(11-20)-oriented rhombohedral potassium lanthanum sulfide surface (space group R-3m, No. 166), 12.7 Å film; HISS+SOC; VBM depth below vacuum: 5.30 eV